r2SCAN predicts that InP (F-43m) (constant hydrostatic P = −2 GPa, tension ∥ [111], other σij relaxed, σ and ε referenced to the state under P alone) has a H(ε = 1%) − H(ε = 0) in tension of 0.9 meV/atom, a H(ε = 2.5%) − H(ε = 0) in tension of 5.4 meV/atom, a H(ε = 5%) − H(ε = 0) in tension of 21.2 meV/atom, a H(ε = 7.5%) − H(ε = 0) in tension of 46.1 meV/atom, a H(ε = 10%) − H(ε = 0) in tension of 78.6 meV/atom and a H(ε = 12.5%) − H(ε = 0) in tension of 116.6 meV/atom. r2SCAN predicts that GaAs (F-43m) ((111)[11-2] shear at a constant hydrostatic pressure of 8 GPa, other stress components relaxed, stress and strain relative to the hydrostatic state) has an enthalpy change on shearing to 1.4% strain at constant pressure of 0.5 meV/atom, an enthalpy change on shearing to 3.5% strain at constant pressure of 3.1 meV/atom, an enthalpy change on shearing to 7% strain at constant pressure of 11.8 meV/atom, an enthalpy change on shearing to 10.5% strain at constant pressure of 25.5 meV/atom, an enthalpy change on shearing to 14% strain at constant pressure of 43.3 meV/atom and an enthalpy change on shearing to 17.5% strain at constant pressure of 64.4 meV/atom. r2SCAN predicts that Ta (Im-3m) (under a constant hydrostatic pressure of 8 GPa, in tension along [111], other stresses relaxed, stress and strain counted from the hydrostatic state) has a H(ε = 1%) − H(ε = 0) in tension of 1.2 meV/atom, a H(ε = 2.5%) − H(ε = 0) in tension of 7.3 meV/atom, a H(ε = 5%) − H(ε = 0) in tension of 28.4 meV/atom, a H(ε = 7.5%) − H(ε = 0) in tension of 59.6 meV/atom, a H(ε = 8.8%) − H(ε = 0) in tension of 76.7 meV/atom and a H(ε = 10%) − H(ε = 0) in tension of 93.7 meV/atom. r2SCAN predicts that GaN (P63mc) (B4 structure, shear plane (0001), shear direction [1-100], other stresses relaxed to a constant 2 GPa hydrostatic tension, stress and strain as increments from the hydrostatic state) has an enthalpy change on shearing to 21% strain at constant pressure of 143.1 meV/atom, an enthalpy change on shearing to 24.5% strain at constant pressure of 190.1 meV/atom, an enthalpy change on shearing to 28% strain at constant pressure of 240.9 meV/atom, an enthalpy change on shearing to 31.5% strain at constant pressure of 294.4 meV/atom, an enthalpy change on shearing to 33.4% strain at constant pressure of 324.3 meV/atom and an enthalpy change on shearing to 35% strain at constant pressure of 348.5 meV/atom.